First-principles data

r2SCAN predicts that CsMg4P3 in P4/mmm has a CBM effective mass of 0.36 m_e.
r2SCAN predicts that AsRbZn in P-6m2 has a m_h* (harmonic average over directions) of 0.182 m_e.